Calculated properties

B4Sb3P [P-43m] was studied in LDA, where its D_calc equals 5.813 g/cm³, its mean distance to the closest neighbouring atom equals 2.089 Å, its unit cell dimension a equals 5.007 Å, its average distance between Sb and its 4 nearest neighbours equals 2.227 Å and its average distance between P and its 4 nearest neighbours equals 2.006 Å.
Pt6Li6Zn2SnGe [Fmm2] was studied in LDA, where its D_calc equals 11.43 g/cm³, its mean distance to the closest neighbouring atom equals 2.571 Å, its unit cell dimension a equals 8.563 Å, its lattice constant b equals 11.03 Å, its unit-cell edge length c equals 9.440 Å and its average distance between Sn and its 12 nearest neighbours equals 2.742 Å.